DFT results

[HISS] baddeleyite-type HfO₂, hydrogen–lanthanum defect pair (Hᵢ–La_Hf), overall spin moment 2 μB when the defect charge is +2, 1 μB when it is +1 (remark: the same atoms are lower as another defect; the host also self-traps holes; such values missed their lab check): vertical absorption energy for exciting a valence band electron to the defect at charge +2 = 2.27 eV
[r2SCAN meta-GGA] InGaZnO₄ in #10, silver substituting for gallium, no cation disorder, net spin moment per supercell 1 μB in charge state -1 and 0 μB in charge state -2 (remark: one charge would lose its carrier to a band; such energies were too low in their lab check): E_opt (vertical), electron photoionization to the conduction band from charge -2 = 0.87 eV, Eem^vert (h⁺ capture, initial q = -2) = 0.92 eV
[DD-r2SCAN] β-Si₃N₄, oxygen substituting for nitrogen, nitrogen site having 3 silicon neighbours, mean distance 1.74 Å, excess of spin-up over spin-down worth 1 μB at charge -2 and 0 μB at charge -3, charge -3 relaxed to a metastable form (remark: it has rearranged away from the named sites; one charge is never the lowest (negative U); such values missed their lab check): E_opt (vertical), electron photoionization to the conduction band from charge -3 = 2.45 eV, Eem^vert (h⁺ capture, initial q = -3) = 4.50 eV, vertical absorption energy for exciting a valence band electron to the defect at charge -2 = 6.92 eV
[HSE06 hybrid DFT] zinc-blende SiGe in #216, platinum substituting for silicon, ordered alloy, total magnetic moment 1 μB for q = -1 and 0 μB for q = -2 (remark: the same atoms are lower as another defect; the spin is unsure; such energies were too low in their lab check): E_opt (vertical), electron photoionization to the conduction band from charge -2 = 0.17 eV, Eem^vert (h⁺ capture, initial q = -2) = 0.92 eV
[DD-r2SCAN] hexagonal GaN, gold in an interstitial position, total magnetic moment 0 μB for q = +1 and 1 μB for q = 0, metastable configuration at q = +1 (remark: such values missed their lab check): E_opt (vertical), electron photoionization to the conduction band from charge 0 = 1.46 eV, Eem^vert (h⁺ capture, initial q = 0) = 2.23 eV
[HISS] m-ZrO₂, tungsten substituting for zirconium, overall spin moment 2 μB when the defect charge is 0, 3 μB when it is -1 (remark: such values missed their lab check): E_opt (vertical), electron photoionization to the conduction band from charge -1 = 2.16 eV
[r2SCAN meta-GGA] alpha-Al₂O₃, oxygen vacancy, overall spin moment 1 μB when the defect charge is -1, 0 μB when it is -2 (remark: one charge is never the lowest (negative U); one charge would lose its carrier to a band; such energies were too low in their lab check): E_opt (vertical), electron photoionization to the conduction band from charge -2 = 1.44 eV, Eem^vert (h⁺ capture, initial q = -2) = 5.71 eV
[DD-r2SCAN] β-Ga₂O₃, chromium substituting for gallium, 4-fold O-coordinated Ga site, mean distance 1.84 Å, total magnetic moment 0 μB for q = +3 and 1 μB for q = +2 (remark: the host also self-traps holes; such values missed their lab check): vertical absorption energy for exciting a valence band electron to the defect at charge +3 = 1.94 eV
[HSE06 hybrid DFT] Si-I, calcium in an interstitial position, overall spin moment 1 μB when the defect charge is +1, 2 μB when it is 0 (remark: the spin is unsure; depends on the cell's size; such energies were too low in their lab check): E_opt (vertical), electron photoionization to the conduction band from charge 0 = 0.05 eV, Eem^vert (h⁺ capture, initial q = 0) = 1.08 eV, vertical absorption energy for exciting a valence band electron to the defect at charge +1 = 1.12 eV
[r2SCAN meta-GGA] zinc-blende GaAs in #216, vacancy–silicon defect pair (V_As–Si_Ga), overall spin moment 0 μB when the defect charge is 0, 1 μB when it is -1 (remark: the same atoms are lower as another defect; such energies were too low in their lab check): E_opt (vertical), electron photoionization to the conduction band from charge -1 = 0.39 eV, Eem^vert (h⁺ capture, initial q = -1) = 0.57 eV
[r2SCAN meta-GGA] HfZrO₄ in #7, tungsten substituting for hafnium, overall spin moment 1 μB when the defect charge is -5, 0 μB when it is -6 (remark: one charge is never the lowest (negative U); the same atoms are lower as another defect; an unsure charge correction; one charge would lose its carrier to a band; such energies were too low in their lab check): E_opt (vertical), electron photoionization to the conduction band from charge -6 = 0.77 eV
[DD-r2SCAN] 4H-SiC in #186, boron in an interstitial position, total magnetic moment 0 μB for q = +3 and 1 μB for q = +2, metastable configuration at q = +2 (remark: such values missed their lab check): E_opt (vertical), electron photoionization to the conduction band from charge +2 = 2.97 eV, Eem^vert (h⁺ capture, initial q = +2) = 0.53 eV
[HSE06 hybrid DFT] wurtzite AlN in P63mc, Sn on Al's site, net spin 0 μB at charge +1 and 1 μB at charge 0 (remark: one charge is never the lowest (negative U); such energies were too low in their lab check): E_opt (vertical), electron photoionization to the conduction band from charge 0 = 2.07 eV, Eem^vert (h⁺ capture, initial q = 0) = 3.52 eV, vertical absorption energy for exciting a valence band electron to the defect at charge +1 = 5.55 eV
[HSE06 hybrid DFT] low quartz (SiO₂), interstitial oxygen, overall spin moment 0 μB when the defect charge is 0, 1 μB when it is -1 (remark: a lower electronic state was found; such energies were too low in their lab check): E_opt (vertical), electron photoionization to the conduction band from charge -1 = 7.24 eV, Eem^vert (h⁺ capture, initial q = -1) = 0.59 eV
[r2SCAN meta-GGA] bixbyite In₂O₃ in #206, interstitial oxygen, overall spin moment 1 μB when the defect charge is +1, 0 μB when it is 0 (remark: the host also self-traps holes; such energies were too low in their lab check): vertical absorption energy for exciting a valence band electron to the defect at charge +1 = 1.43 eV